DFT results

RhRu7 in P-6m2, at 10 GPa / TPSS / density of states within about 0.2 eV of the Fermi energy: 1.381 states/eV per atom
tetragonal Ir2FeMo in P4/mmm, +2.4% strain along [001], no Poisson relaxation / DFT-r2SCAN / density of states within about 0.2 eV of the Fermi energy: 0.644 states/eV per atom / mean magnitude of the group velocity on the Fermi surface: 4.265 10⁵ m/s / strain energy: 13.07 meV/atom / uniaxial stress (+ tensile, − compressive): 12.59 GPa
Pt4Mg3Al in I4/mmm / r2SCAN+SOC / density of states within about 0.2 eV of the Fermi energy: 0.197 states/eV per atom
trigonal Sn3TeS3Se2 in P3m1, using the Pt3TeS3Se2 cell parameters / MVS / density of states within about 0.2 eV of the Fermi energy: 0.052 states/eV per atom